r2SCAN+rVV10 run on wurtzite GaN with Sc on 50% of the cation sites, (0001) film at -1% biaxial strain, one quasi-random Ga24Sc24N48 cell finished: calculated density = 4.707 g/cm3, effective polar phonon wavenumber perpendicular to c = 543 cm⁻¹, effective frequency of polar phonons polarized along c = 446 cm⁻¹